reaction IrH(PF3)4(g) + 23/2 H2(g) → Ir(s) + 4 PH3(g) + 12 HF(g) / RPBE//rev-vdW-DF2 (remark: this method missed its lab check, putting depositions too far uphill) / reaction energy without zero-point or thermal corrections 5.78 eV / ΔG_rxn (200 °C, each gas at 1 bar) 2.91 eV / ΔG_rxn (300 °C, each gas at 1 bar) 2.15 eV / ΔG_rxn (400 °C, each gas at 1 bar) 1.43 eV
Ge(100)-2×1 with the dangling bond of every dimer atom saturated by one H, etch step (*Ge)2(*GeH)GeH + H2O(g) + H2O(g) → (*Ge)2(*GeH)Ge(OH) + H2(g) + H2O(g) (H2O replacing H, with a second H2O as the proton's relay), simulation box with 1.28 nm² in-plane area / r²SCAN+rVV10 (remark: its k-points omit Γ, so the gap may be too wide) / highest occupied level of the slab relative to the vacuum level before reaction -4.92 eV / lowest unoccupied level of the slab relative to the vacuum level before reaction -3.54 eV / E_HOMO of the reacted slab (E_vac = 0, any gas product removed) -4.94 eV
surface reaction Nb(CH3O)* + H* → Nb* + CH3OH* on the Si-terminated NbSi2(10-12) surface / RPBE//rev-vdW-DF2 (remark: this method puts whole depositions too far uphill; the surface itself rearranges) / reaction energy with each species adsorbed separately 1.99 eV
H_i near the a-HfO2/a-In3GaZn2O8 interface, on the a-HfO2 side, 6.2 Å from interface 2, bonds: 1 O at charge +1, 3 Hf at charge -1, Fermi level at the valence band maximum of a-In3GaZn2O8, chemical potential from H2 molecules / HISS (remark: one site in one model; not checked against measurements) / defect formation energy in charge state +1 -3.82 eV / defect formation energy in charge state -1 5.15 eV